First-principles data

compound & space group & case & lab value & method & remark & result \\
\hline
Al6 As2 C3 & R-3m, No. 166 & - & - & MACE-MPA-0 (machine-learned potential) & without LO-TO splitting & highest-frequency Γ mode without LO–TO splitting 768 cm-1 \\
N3 P1 Ti1 & Amm2, No. 38 & - & - & vdW-DF-cx & - & V/N 12.9 Å^3/atom \\
Th3B2C3 & P2/m & +1% uniaxial strain along [001] & - & DFT-PBEsol & - & V/N 15.5 Å^3/atom \\
Pb2MgS2Se & P3m1 & - & - & HSEsol & - & calculated minimum vertical band gap 1.084 eV \\
ScInN2 & P4/mmm & - & - & SevenNet-0 (machine-learned potential) & - & V/N 12.3 Å^3/atom \\
HgInGaSe4 & Aem2 & at 0.5 GPa & - & MACE-MPA-0 (machine-learned potential) & - & V/N 28.4 Å^3/atom \\
Cl3 Na1 Tl1 & Fm-3m, No. 225 & - & - & DFT-PBE & - & electron band mass 0.27 m_0 \\
In5P4As & Imm2 & - & - & DFT-PBEsol & doubtful: it includes the strain energy of another functional's geometry & formation energy -0.19 eV atom⁻¹ \\
ordered SnS0.5Se0.5 & - & isolated sheet & - & DFT (LDA) & doubtful & IP 4.49 eV \\
ordered Si0.5Ge0.25Sn0.25 & P3m1, No. 156 & - & - & PET-MAD-S 1.6 (machine-learned potential) & - & V/N 24.3 Å^3/atom \\
simple cubic Bi & - & - & Bi (R-3m): shear modulus = 12 GPa (static), Young's modulus = 31.7 GPa (298 K) & PET-MAD-S 1.6 (machine-learned potential) & - & G_VRH 23.24 GPa; Hill Young's modulus EH 59.81 GPa; elastic tensor component C11 119.5 GPa; elastic tensor component C12 10.27 GPa; elastic tensor component C44 12.00 GPa \\
K2GaBO4 & F-43m & at 7.5 GPa & - & HSE06@PBE & - & calculated minimum vertical band gap 5.605 eV \\
Fe1 Mn1 Ni6 & P4/mmm, No. 123 & - & - & PET-OMat-S (machine-learned potential) & - & lowest q = 0 optical phonon frequency ν_opt (minus sign if imaginary) 156.4 cm-1 \\
La2 Lu1 O6 Y1 & P3m1, No. 156 & - & - & MACE-MPA-0 (machine-learned potential) & - & formation energy -3.60 eV atom⁻¹ \\
ordered Ga0.5Al0.5As & Cm, No. 8 & +1.6% uniaxial strain along [100] & - & GFN1-xTB (tight binding) & - & E_strained − E_unstrained 1.623 meV per atom; uniaxial stress (tension positive) 1.424 GPa \\
ordered GeS1.5Te0.5 & R-3m, No. 166 & - & - & DFT-PBE & - & V/N 22.7 Å^3/atom \\
Bi1 O6 Sn2 Ta1 & Amm2, No. 38 & - & - & DFT-r2SCAN & - & formation energy -1.79 eV atom⁻¹ \\
δ1-MoN & - & - & - & optB88-vdW & without LO-TO splitting & highest-frequency Γ mode without LO–TO splitting 473 cm-1 \\
CdHgZr2S6 & R32 & +0.8% biaxial strain in the (0001) plane & - & DFT-PBEsol & - & V/N 22.2 Å^3/atom \\
Ba2 O6 Sn1 Zr1 & Fm-3m, No. 225 & - & - & DFT-PBE & without LO-TO splitting & highest-frequency Γ mode without LO–TO splitting 731 cm-1 \\
Al2 Ni1 Pt1 & P4/mmm, No. 123 & +2.25% shear strain between [010] and [001] & - & DFT-PBE & - & calculated Eg 0.00 eV \\
Ge1 O4 Ti1 & F-43m, No. 216 & -4.5% biaxial strain in the (001) plane, other dimensions held & - & B3LYP & - & calculated minimum vertical band gap 7.004 eV \\
ordered Ga0.5Sc0.5N & P4/mmm, No. 123 & - & - & DFT-PBE & - & formation energy -0.87 eV atom⁻¹ \\
Pb3SnS4 & P4/mmm & - & - & DFT-PBE & doubtful & G_VRH 27.80 GPa; Hill Young's modulus EH 70.55 GPa; elastic tensor component C11 87.13 GPa; elastic tensor component C12 53.68 GPa; elastic tensor component C13 13.91 GPa; elastic tensor component C33 120.5 GPa \\